Simulation summary

Q: What does PET-OMat-S (machine-learned potential) give for AgCu2Al3 [Fmm2] (remark: without LO-TO splitting)?
A: The highest zone-center phonon is 316 cm-1.

Q: What does DFT (PBEsol) give for Ce₃SnO₈ [C2/m] (remark: without LO-TO splitting)?
A: The highest zone-center phonon is 553 cm-1.

Q: What does MACE-MPA-0 (machine-learned potential) give for Pb₂SbNbO₆ [Pmm2] (remark: without LO-TO splitting)?
A: The highest zone-center phonon is 794 cm-1.

Task: estimate the DFT (PBEsol) result for hexagonal ReB₂ (uniaxially strained by +2% along [11̄00]) (remark: without LO-TO splitting).
Answer: highest zone-center phonon 795 cm-1